crystal	functional	remark	electron barrier [eV]	hole barrier [eV]
LaZn (110) deposited on Zn2SnO4 (001) [spinel (100)]	r2SCAN+rVV10 with HSE06 band edges	this method failed a lab check: a barrier's change between two metals on one substrate	-0.501	3.32
NbPd3 (001) deposited on LaN (100)	r2SCAN+rVV10 with HSE06 band edges	this method failed a lab check: a barrier's change between two metals on one substrate	-0.610	1.25